Computed values

crystal; system; method; remark; impurity segregation energy at its preferred segregation site, relative to its preferred site in bulk molybdenum (negative if bound) [eV]
Al at the Σ3 (112)[1-10] CTB in BCC Mo; segregant areal density 1.37 nm^-2; RPBE; "the same calculation in r2SCAN missed its lab check; the solute's site lies off the boundary plane"; -0.02